With DFT-r2SCAN, we obtain for Si substituting for Ga (site 2 of 3) in Ga3Al3B2P8 in R3m (11.1% Si) a lattice constant a of 3.698 Å, a unit-cell edge length c of 73.50 Å, an average distance from the impurity site to the 4 nearest atoms of 2.249 Å and a relative variation of the volume per atom of -0.628 %.
With DFT-PBEsol, we obtain for the V<sub>Ir</sub><sup>×</sup> defect in rhombohedral ZnIr<sub>3</sub>Y<sub>2</sub> in R-3m, #166 (24-atom supercell, referenced to the pure elements) an E<sub>form</sub> of 2.20 eV.
Calculations on a neutral Si-on-B antisite (9-fold site) in Fe6B2Si in Immm (36-atom cell, from the pure elements) with SevenNet-0 (machine-learned potential) yield an E<sub>form</sub> of 1.30 eV.
Calculations on orthorhombic ZnMg<sub>2</sub>O<sub>3</sub> in Ama2, #40 with DFT-HSE06 yield an atomic volume of 14.5 Å^3/atom.